DFT results

pristine Ru(0001) compared to a-SiO₂ with a surface OH density of 4.1 per nm², initial uptake of RuO4 after the inhibitor butylamine (100 Pa; a full layer wherever it stays), under 10 Pa of precursor / transition-state theory on rev-vdW-DF2//r2SCAN+rVV10 (no better than guessing on published processes) (remark: this method missed its lab check on sticking probabilities; first steps on ideal surfaces, not a film's selectivity; one patch of a glass that a learned potential made; the limits are for a further step that takes 1 s or no time; the slab has a lower form; this approach missed its lab check on selectivity; uptake on Ru(0001) may be too high) / lower limit of log10 of the uptake-rate ratio Ru(0001)/SiO₂ at 150 °C: 12.2 / lower limit of log10 of the uptake-rate ratio Ru(0001)/SiO₂ at 250 °C: 10.7 / lower limit of log10 of the uptake-rate ratio Ru(0001)/SiO₂ at 350 °C: 9.6 / upper estimate of log10 of the uptake rate on Ru(0001) relative to SiO₂ at 150 °C: 24.7 / upper estimate of log10 of the uptake rate on Ru(0001) relative to SiO₂ at 250 °C: 23.1 / upper estimate of log10 of the uptake rate on Ru(0001) relative to SiO₂ at 350 °C: 21.9